First-principles data

HISS predicts that interstitial O near the interface of amorphous Al2O3 on amorphous In3GaZn2O8 (2.9 Å into the amorphous Al2O3 from interface 2, bonded to 2 Al + 1 In at charge +2, bonded to 2 Al + 1 Zn at charge -2) (remark: one site in one model; includes a wider rearrangement of the stack; the defect moves or rebonds away from this site; not converged with the cell's size; its depth differs with its charge; the same calculation in HSE06 missed its lab check) has an effective correlation energy U (charge -1) of -1.35 eV.

TASK gives a Ga-site vacancy close to the Al2SiO5/GaN(0001) interface (6.1 Å into the GaN from interface 1, the Ga face, (0001), of GaN against Al2SiO5, at a site bonded to 4 N) (remark: one site in one model; the defect moves or rebonds away from this site; not converged with the cell's size; the same calculation in HSE06 missed its lab check) an effective correlation energy U (charge +3) of 0.97 eV.

HISS gives a germanium monovacancy near the interface of Al2O3 with the (001) face of germanium (3.3 Å into the Ge from interface 1, the upper (001) face of Ge against Al2O3, at a site bonded to 4 Ge) (remark: one site in one model; not converged with the cell's size; the same calculation in HSE06 missed its lab check) an effective correlation energy U (charge -3) of 0.34 eV.

HSE gives Zn on Si's site near the interface of pseudomorphic Si0.75Ge0.25 on Si(001) (2.0 Å into the Si from interface 1, at a site bonded to 4 Si) (remark: one site in one model; this method missed its lab check) an effective correlation energy U (charge -1) of 0.37 eV.

r²SCAN gives an interstitial H defect in the near-interface region of an Al2O3/4H-SiC(0001) stack (2.4 Å into the amorphous Al2O3 from interface 2, the C face, (000-1), of 4H-SiC against Al2O3, bonded to 1 O at charge +1, bonded to 2 Al at charge -1) (remark: one site in one model; the H stays a proton, with its electrons on the stack's own atoms; its depth differs with its charge; the same calculation in HSE06 missed its lab check) an effective correlation energy U (charge 0) of -4.39 eV.

HSE predicts that a Si vacancy near the interface of SiO2 on Si(111) (4.9 Å into the Si from interface 1, at a site bonded to 4 Si) (remark: one site in one model; a nearby site is lower; a lower state of another sort isn't counted; this method missed its lab check) has an effective correlation energy U (charge +1) of 0.23 eV and an effective correlation energy U (charge 0) of 0.84 eV.

r²SCAN gives O interstitial defect in the vicinity of the orthorhombic Hf0.5Zr0.5O2(100)/a-SiO2 interface (4.4 Å into the amorphous SiO2 from interface 1, bonded to 2 Si at charge 0, bonded to 2 Si at charge -2) (remark: one site in one model; the defect moves or rebonds away from this site; not converged with the cell's size; its depth differs with its charge; the same calculation in HSE06 missed its lab check) an effective correlation energy U (charge -1) of 1.69 eV.

HSE predicts that an N vacancy near the interface of pseudomorphic Al0.5Ga0.5N on GaN(0001) (3.5 Å into the Al0.5Ga0.5N from interface 1, the Ga face, (0001), of GaN against Al0.5Ga0.5N, at a site bonded to 2 Al + 2 Ga) (remark: one site in one model; this method missed its lab check) has an effective correlation energy U (charge +2) of -0.20 eV, an effective correlation energy U (charge +1) of 2.78 eV and an effective correlation energy U (charge 0) of 0.27 eV.